Calculated properties

1. NbWVO6 (Cm, monoclinic): r2SCAN theoretical band gap E_g 0.00 eV
2. CdSeO3 (Pnma, orthorhombic), +1.6% biaxial strain in the (010) plane: PBE strain energy 2.275 meV atom⁻¹, direction-averaged in-plane stress σ_ip (positive for tension) 1.548 GPa
3. SbVS4 (P-6m2, hexagonal): rVV10 min. optical phonon freq. at Γ (imag. as negative) 19.28 cm⁻¹
4. Ba2SrHf3O9 (P4/mmm): MACE-MPA-0 (machine-learned potential) cell volume per atom 14.6 Å³/atom